In3AsSb2 in Imm2, -1.5% uniaxial strain along [100] / MACE-MPA-0 (machine-learned potential) / volume: 34 Å³/atom
ordered Si<sub>1.5</sub>Ge<sub>0.5</sub>C in Imm2, orthorhombic / GGA-PBE / volume: 13 Å³/atom